Computed values

formula  space group  system  functional  remark  result
orthorhombic WMo2ReS8  Pmm2, no. 25  -1.2% uniaxial strain parallel to [010]  rev-vdW-DF2  -  DOS near E<sub>F</sub> (about ±0.4 eV) 0.241 states/eV per atom; E(ε) − E(0) 0.605 meV/atom; tension-positive uniaxial stress -0.696 GPa
Ni<sub>7</sub>Si<sub>4</sub>  #187  (0001)-plane biaxial strain: +1%  PBEsol  -  DOS near E<sub>F</sub> (about ±0.4 eV) 0.491 states/eV per atom; E(ε) − E(0) 3.108 meV/atom; mean in-plane stress σ<sub>∥</sub> (positive = tensile) 4.665 GPa
S<sub>7</sub>SeVW<sub>3</sub>  #156  -  PBE+D3(BJ)  -  DOS near E<sub>F</sub> (about ±0.4 eV) 0.160 states/eV per atom; spin polarisation of the electronic states near the Fermi level -22.57 %; maximum site-projected spin moment 0.706 μB
Li2SrTa2S7  I4/mmm  -  PBE  doubtful  DOS near E<sub>F</sub> (about ±0.4 eV) 0.155 states/eV per atom
NbSe<sub>8</sub>Si<sub>3</sub>  #221  at 4.5 GPa  PBE  -  DOS near E<sub>F</sub> (about ±0.4 eV) 0.548 states/eV per atom
ordered V<sub>5</sub>Sn<sub>1.5</sub>Si<sub>1.5</sub>  #189  (10-10)-plane biaxial strain: -1.2%  r²SCAN  -  DOS near E<sub>F</sub> (about ±0.4 eV) 0.732 states/eV per atom; E(ε) − E(0) 3.885 meV/atom; mean in-plane stress σ<sub>∥</sub> (positive = tensile) -3.436 GPa
Al<sub>6</sub>As<sub>3</sub>P<sub>2</sub>Sb  #156  -  PBEsol  -  DOS near E<sub>F</sub> (about ±0.4 eV) 0.311 states/eV per atom
NbS<sub>4</sub>Te<sub>4</sub>W<sub>3</sub>  #6  -  LAK  -  DOS near E<sub>F</sub> (about ±0.4 eV) 0.316 states/eV per atom
TiMoSe4  Pmma  at 3 GPa  PBE+D3(BJ)  -  DOS near E<sub>F</sub> (about ±0.4 eV) 0.598 states/eV per atom
Mg<sub>14</sub>SbSn  #38  -  PBEsol  -  DOS near E<sub>F</sub> (about ±0.4 eV) 0.418 states/eV per atom
Mg14SiPb  Amm2  -  r²SCAN  -  DOS near E<sub>F</sub> (about ±0.4 eV) 0.381 states/eV per atom
Ag<sub>5</sub>Au<sub>3</sub>Sn<sub>8</sub>  #6  -  PBEsol  -  DOS near E<sub>F</sub> (about ±0.4 eV) 0.345 states/eV per atom